DFT results

Hf2PtSe3STe2 [Cm] (+3% biaxial strain in the (001) plane) was studied in r2SCAN+D3(BJ), where its volume per atom equals 26.2 Å^3/atom.
ScCaNaF$_6$ [P3, trigonal] was studied in DFT (LDA) (remark: doubtful), where its direction-averaged hole mass m$_h$ (harmonic mean) equals 4.145 m0.
Rb$_2$TeS$_2$F$_4$ [C2/m, monoclinic] was studied in DFT (LDA) (remark: doubtful: it includes the strain energy of another functional's geometry), where its E$_f$ equals -1.81 eV/atom.
Within DFT-HSE06, Pb2SeS3 [Pm] is found to have an E$_f$ of -0.30 eV/atom.